DFT results

Within r²SCAN, cubic CeRh₃ in No. 221 is found to have a rigidity modulus of 76 GPa and an E-modulus of 200 GPa. A (20-1)-oriented surface of monoclinic osmium digermanide in No. 12 was studied in r²SCAN, where its surface energy γ equals 1.21 J/m^2. Within HSE06, Cd4ZnO5 in Cmc21 is found to have a magnetization M of 0.00 μ_B/atom. CrPSe4 in C2/m was studied in r2SCAN+rVV10, where its density ρ equals 4.70 g/cm³, its E_hull (compound itself excluded from the hull) equals -40 meV per atom and its atomization energy per atom equals 3.44 eV/atom. trigonal TaCo₃Ga₂ in No. 164 was studied in PBEsol, where its maximum atomic magnetic moment μ_max equals 0.75 Bohr magnetons, its spontaneous magnetization equals 0.31 T, its absolute value of the spin polarization at EF equals 56 % and its energy advantage of parallel spin alignment over the best alternative arrangement equals 11 meV per magnetic atom. Within r²SCAN, a (10-11)-oriented surface of rhombohedral Ni₃(O₂)₄ in No. 148 is found to have a surface energy γ of 0.83 J/m^2. Within RPBE, a (001)-oriented surface of orthorhombic Cu₆PbSn in No. 25 (remark: relaxed again to a volume 9% larger than its try's) is found to have an O adsorption energy (RPBE) of 1.08 eV, a RPBE-calculated adsorption energy E_ads for CO of -0.38 eV and an energy of adsorption of O minus that of CO using the Hammer–Hansen–Nørskov revised PBE (RPBE) functional of 1.47 eV. A (211)-oriented surface of tetragonal BaSr₃Ti₄O₁₂ in No. 107 was studied in r²SCAN (remark: may be polar), where its surface energy γ equals 2.23 J/m^2.